First-principles data

According to AM05, a Hf-for-Ti substitution (Hf_Ti) in Ti2PtCuAl2 [#187] (site fraction 1/16) (remark: doubtful: it includes the strain energy of another functional's geometry) has a substitution energy E_sub of 0.15 eV. At the DFT (PBEsol) level, a (010) slab of ordered AgCl0.5Br0.5 [#42] (5.9 Å thick film) shows an E_vac − E_CBM of 4.02 eV. According to r2SCAN meta-GGA, Ti substituting for Sc (8-fold site) in Sc3Zn2In [P4/mmm] (1 in 12) has a cell parameter a of 3.304 Å, a cell length c of 10.69 Å, an average of the 8 shortest interatomic distances from the doping site of 2.784 Å and a change in average atomic volume of -1.355 %. At the r2SCAN meta-GGA level, a neutral Lu-on-Y antisite (Lu_Y) (site 1 of 2) in La3Y2LuO9 [#156] (relative to the pure elements, supercell of 30 atoms) shows a defect formation enthalpy ΔH_f of 0.17 eV. At the HSE06 hybrid DFT level, a neutral Al vacancy defect (Vac_Al) (site 2 of 4) in ordered Ga0.2Al0.8P0.4As0.6 [#44] (30-atom host supercell) (remark: doubtful: the moment doesn't fit the electron count, so bands are partly filled on this k-mesh) shows a theoretical largest gap near E_F of 1.057 eV, a theoretical E_LUMO − E_HOMO of 0.000 eV, a M_tot per cell of 2 Bohr magnetons and a largest on-site spin moment of 0.305 Bohr magnetons. At the WC level, a (110)-cut slab of NbMo (~9 Å thick, outermost Nb replaced by W) shows a theoretical E_g of 0.00 eV. According to vdW-DF-cx, Ca3Ag2Zn [Cmmm] has a DOS within ~0.4 eV of E_F of 0.710 states/eV per atom. At the MS1 level, the neutral O interstitial (O_i) in MnGa4Al [#140] (24-atom host supercell) (remark: doubtful) shows a M_tot per cell of 6.548 Bohr magnetons. According to HSE12, a (110)-cut slab of Zr3Fe2Rh (film thickness ~9 Å, {110}-oriented with respect to the parent cubic axes, Co in place of the outermost Fe) has a theoretical E_g of 0.00 eV. According to r2SCAN meta-GGA, Br substituting for S in MgZn3STe3 [Amm2] (1 in 4) has a cell parameter a of 4.346 Å, a b lattice parameter of 8.573 Å, a cell length c of 12.18 Å, an average of the 4 shortest interatomic distances from the doping site of 2.905 Å and a change in average atomic volume of 3.507 %. According to HSE06 hybrid DFT, an As-for-O substitution (As_O) in rutile iridium oxide (site fraction 1/16) has a DOS within ~0.4 eV of E_F of 0.317 states/eV per atom. According to HSE06 hybrid DFT, V4Rh5 [#139] has a DOS within ~0.2 eV of E_F of 0.804 states/eV per atom. According to PET-MAD-S 1.6 (machine-learned potential), SrZn [#62] has a ΔH_f of -0.21 eV atom⁻¹. According to DFT (PBEsol), Zr substituting for Ca (site 1 of 3) in SrCa3Mg4 [P4/mmm] (8.33% Zr) has a DOS within ~0.4 eV of E_F of 0.875 states/eV per atom. At the DFT (PBEsol) level, a (100)-cut slab of FePt8 (approximately 8 Å thick, {110} in cubic notation) shows a cell parameter a of 3.883 Å, a b lattice parameter of 8.260 Å, an average nearest-neighbor distance of 2.661 Å and a distance between the outermost atomic planes of 6.713 Å. According to r2SCAN meta-GGA, PdAu2In6 [#71] has a ΔH_f of -0.38 eV atom⁻¹.